Compound & Space group & Case & Theory & Remark & Result & expt. \\
\hline
alpha-NiMoO4 & C2/m & Ti substituting for Mo (site 1 of 2), 1 in 4 & PBEsol+DMFT & - & largest screened d-shell local moment in the paramagnetic phase 1.816 Bohr magnetons; largest instantaneous d-electron local moment 1.877 Bohr magnetons & - \\
triclinic Zr5C3Sn2 & P-1, No. 2 & neutral Zr monovacancy (V_Zr) (site 3 of 3), 30-atom host supercell & MS-PBEl & - & D(E) averaged from about 0.4 eV below to about 0.4 eV above EF 0.326 states/eV per atom & - \\
Sc5HfZn6 & Cmmm & (010) surface, 20.9 Å film & HSE06 & - & theoretical bandgap 0.00 eV & - \\
Ni2GaP & P21/c & - & PBEsol & - & D(E) averaged from about 0.4 eV below to about 0.4 eV above EF 0.327 states/eV per atom; Hill shear modulus 63.40 GPa; isotropic Young's modulus in the Voigt–Reuss–Hill (VRH) scheme 168.3 GPa; Poisson's ratio from the Hill-averaged bulk and shear moduli 0.327; longitudinal acoustic velocity (polycrystalline average) 5.774 km/s; transverse elastic wave velocity in the polycrystal 2.927 km/s & - \\
orthorhombic TaNb2W13 & Amm2, No. 38 & - & MACE-MPA-0 (machine-learned potential) & - & compression modulus 340 GPa & - \\
CoNi7Ge4 & Pm & neutral Ni vacancy (site 3 of 7), 24-atom cell, from the pure elements & HSE06 & doubtful: it includes the strain energy of another functional's geometry & E_form 0.74 eV & - \\
geikielite (MgTiO3) & R-3 & Cd substituting for Ti, 25% Cd & PBEsol0 & - & theoretical widest DOS gap near the Fermi level EF 3.170 eV; theoretical energy gap between occupied and unoccupied states 2.153 eV; cell spin magnetic moment 2 Bohr magnetons; maximum local spin moment 0.530 Bohr magnetons & undoped MgTiO3 (geikielite, R-3): band gap = 3.7 eV \\
orthorhombic Fe4PdNi5 & Pmmm, No. 47 & (110) face, 4.1 Å thick layer & PBEsol+SOC & - & surface energy σ 2.25 J m⁻² & - \\
B2 PdCu & Pm-3m, No. 221 & Mg on the Pd site (Mg_Pd), dopant: Mg, 6.25% & r2SCAN & - & unit-cell parameter a 2.983 Å; mean dopant-site bond length (CN = 8) 2.619 Å; volumetric strain based on volume per atom 0.309 % & - \\
PdAu9Ag2 & P4/mmm & neutral Ag vacancy, 24-atom cell, from the pure elements & r2SCAN+SOC & doubtful: it includes the strain energy of another functional's geometry & E_form 0.74 eV & - \\
orthorhombic BaSiO3 (barium metasilicate) & P212121, No. 19 & - & HSE06 & - & theoretical widest DOS gap near the Fermi level EF 6.351 eV; theoretical energy gap between occupied and unoccupied states 6.351 eV & - \\
cubic VCrFeSi & F-43m, No. 216 & - & PBEsol & - & D(E) averaged from about 0.2 eV below to about 0.2 eV above EF 0.758 states/eV per atom; ⟨vF⟩ 2.027 10⁵ m/s; spin polarisation of the electronic states near the Fermi level -52.05 %; Hill shear modulus 124.4 GPa; isotropic Young's modulus in the Voigt–Reuss–Hill (VRH) scheme 320.4 GPa; elastic tensor component C11 386.8 GPa & - \\